{"compound": "Co₂TiSi₂", "space_group": "I4/mmm", "method": "HSE12s", "wavenumber of the lowest-lying optical phonon at the Brillouin zone centre (negative if imaginary) [1/cm]": 171.0}
{"compound": "Sc2HfC2", "space_group": "Immm", "method": "r²SCAN", "wavenumber of the lowest-lying optical phonon at the Brillouin zone centre (negative if imaginary) [1/cm]": 124.2}
{"compound": "OsTlOCl₄", "space_group": "C2/m", "method": "rVV10", "wavenumber of the lowest-lying optical phonon at the Brillouin zone centre (negative if imaginary) [1/cm]": 40.26}
{"compound": "Ni₃S", "space_group": "Cmcm", "system": "ε_biax = +1.5% in the (001) plane", "method": "r²SCAN", "wavenumber of the lowest-lying optical phonon at the Brillouin zone centre (negative if imaginary) [1/cm]": 89.72}
{"compound": "Ca₃AlO", "space_group": "Pm3̄m", "method": "SOGGA", "wavenumber of the lowest-lying optical phonon at the Brillouin zone centre (negative if imaginary) [1/cm]": 149.2}
{"compound": "alpha-germanium(II) selenide", "space_group": "Pnma", "system": "uniaxial strain ε = +0.5% along [010]", "method": "rVV10", "wavenumber of the lowest-lying optical phonon at the Brillouin zone centre (negative if imaginary) [1/cm]": 22.67}
{"compound": "BaRuNiGe2", "space_group": "I-4m2", "method": "HSE06", "wavenumber of the lowest-lying optical phonon at the Brillouin zone centre (negative if imaginary) [1/cm]": 94.02}
{"compound": "ordered Si₀.₅Ge₀.₅O₂", "space_group": "I4₁md", "method": "GGA-PBEsol", "wavenumber of the lowest-lying optical phonon at the Brillouin zone centre (negative if imaginary) [1/cm]": 183.0, "mean κ_lat (T = 300 K) [W/(m K)]": 30.16, "phonon thermal conductivity perpendicular to the c-axis at 300 K [W/(m K)]": 26.39, "c-axis κ_lat at 300 K [W/(m K)]": 37.70, "isotopically pure lattice thermal conductivity κ_pure at 300 K, averaged over x, y and z [W/(m K)]": 31.28}